Calculated properties

[RPBE] Ti2VRh3As3 (001) in I-4m2: adsorption energy of OH by RPBE = -1.00 eV